r2SCAN+rVV10 run on pristine Ru(0001), bis(cyclopentadienyl)cobalt adsorbed on a full inhibitor layer of aniline (bound by aniline → C6H6N* + ½ H2; 1.9 per nm²), in-plane cell area 1.57 nm² finished: shortest distance from the molecule's H to the surface's Ru = 2.77 Å, height of the precursor's Co above the undisturbed layer's top heavy atom = 2.7 Å, net Bader charge of the adsorbed molecule = 0.24 e
transition-state theory on r2SCAN+rVV10 run on non-crystalline HfO2 with 6.7 surface OH groups per square nanometer, reaction C8H11O2Si* + H* → C6H6 + C2H6O2Si* at a full inhibitor layer of trimethoxy(phenyl)silane (bound by SiPh(OMe)3 + H* → SiC8H11O2* + CH4O; 2.5 per nm²), in-plane cell area 1.19 nm² (remark: this method missed its lab check on layers' densities and losses; one patch of a glass that a learned potential made; other bonds change too; the loss may only thin the layer; with estimated vibrations) finished: log10 of the net rate per site in s⁻¹, ignoring competing reactions (150 °C) = -6.8, log10 of the net rate per site in s⁻¹, ignoring competing reactions (250 °C) = -3.0, log10 of the net rate per site in s⁻¹, ignoring competing reactions (350 °C) = -0.4, log10 of the net rate per site in s⁻¹, ignoring competing reactions (450 °C) = 1.5
optB88-vdW//r2SCAN+rVV10 run on amorphous Si3N4 with 4.3×10¹⁴ cm⁻² NH2 and 4.3×10¹⁴ cm⁻² NH, reaction N-H* + HfCl4 → N-HfCl3* + HCl at a full inhibitor layer of octylphosphonic acid (bound by OctPO3H2 + NH2* → PC8H18O3* + NH3; 4.3 per nm²), less one molecule per cell,, in-plane cell area 1.16 nm² (remark: not checked against measurements; its edge-sharing tetrahedra may be unusually reactive; one patch of a glass that a learned potential made; the reference layer relaxed to a lower form; the slab has a lower form) finished: transition-state energy (relative to the separated reactants) = 1.30 eV, activation barrier (from the adsorbed state) = 1.79 eV, shift of the transition-state energy by the inhibitor (inhibited less uninhibited surface, each at its best site) = 2.52 eV, reaction energy (from the separated reactants to the adsorbed products) = 1.25 eV, reaction energy (from the separated reactants to the separated products) = 1.21 eV
transition-state theory on r2SCAN+rVV10 run on bare TiN(100), reaction LaCp3 → C15H14La* + H* (by C-H scission, on the surface's metal atoms; LaCp3 = tris(cyclopentadienyl)lanthanum) at a full inhibitor layer of aniline (bound by aniline → C6H6N* + ½ H2; 4.5 per nm²), less one molecule per cell,, 1.78 nm² cell, gas at 10 Pa (remark: not checked against measurements; other bonds change too; with estimated vibrations) finished: log10 of the reverse rate constant in s⁻¹ (250 °C) = 12.7
r2SCAN+rVV10 run on non-crystalline Al2O3 with 7.2 surface OH groups per square nanometer, bis(acetylacetonato)dicarbonylruthenium adsorbed, in-plane cell area 2.22 nm² (remark: not checked against measurements; one patch of a glass that a learned potential made; the slab has a lower form) finished: molecular adsorption energy (negative if bound) = -1.48 eV
transition-state theory on ωB97M-V//r2SCAN+rVV10 run on amorphous SiO2 with 4.1 OH per nm², tricarbonyl(trimethylenemethane)ruthenium adsorbed on a full inhibitor layer of (dimethylamino)dimethyl(3,3,3-trifluoropropyl)silane (bound by SiMe2(C2H4CF3)(NMe2) + H* → SiC5H10F3* + C2H7N; 2.1 per nm²), 1.45 nm² cell, gas at 10 Pa (remark: not checked against measurements; one patch of a glass that a learned potential made; the slab has a lower form; with estimated vibrations) finished: log10 of the equilibrium fractional coverage by the intact molecule, ignoring reactions (250 °C) = -8.2
r2SCAN+rVV10 run on silicon (100)-(2×1) surface in which every dimer carries one NH2 group and one hydrogen atom (NH2 always on the same side of the row), reaction N-H* + Ru(tmm)(CO)3 → N-Ru(CO)3(tmm·H)* (Ru(tmm)(CO)3 = tricarbonyl(trimethylenemethane)ruthenium), in-plane cell area 1.18 nm² (remark: this method missed its lab check on barriers; the saddle may be that of another motion) finished: activation barrier (from the adsorbed state) = 1.08 eV, transition-state energy (relative to the separated reactants) = 0.59 eV
transition-state theory on HSE06-D3(BJ)//r2SCAN+rVV10 run on amorphous MoO3 slab with a surface OH density of 4.1 per nm², modeling the native oxide on molybdenum, reaction [C4H9S]* + Ru(tmm)(CO)3 → [C4H9S]Ru(tmm)(CO)2* + CO (Ru(tmm)(CO)3 = tricarbonyl(trimethylenemethane)ruthenium) at a full inhibitor layer of butanethiol (bound by BuSH + OH* → C4H9S* + H2O; 4.1 per nm²), lateral cell area 1.46 nm², under 10 Pa of gas (remark: not checked against measurements; from a constrained structure, not a true saddle; its electronic state is in doubt; one patch of a glass that a learned potential made; with estimated vibrations) finished: Arrhenius activation energy of the reaction from the adsorbed state (250 °C) = 2.69 eV, log10 of the rate constant of the reaction from the adsorbed state in s⁻¹ (250 °C) = -11.9, log10 of the reverse rate constant in s⁻¹ (250 °C) = 4.2, log10 of the reaction probability per collision (250 °C) = -23.3